DFT results

| formula | case | theory | remark | Ta 4f7/2 core-level binding energy relative to E_F (calibrated against one experimental peak) [eV] |
|---|---|---|---|---|
| clean c-TaN(100) with a distorted structure | surface Ta atom (bonded to 3 N, and to N and F of the adsorbate; 0.3 Å above the adsorbate-free surface's top heavy atom) beside reacted NF3 (split into N (on Ta) and 3 × F (on Ta)), surface coverage 0.65 nm⁻² | PBEsol ΔSCF on r2SCAN+rVV10 geometries | its lab check passed, but had no case like this; the thin slab distorts; the surface is metastable, as it has a lower form; the slab is probably too thin, so it may be 0.4 eV off; its calibration, in a metal, may not carry over; other products may be lower | 24.60 |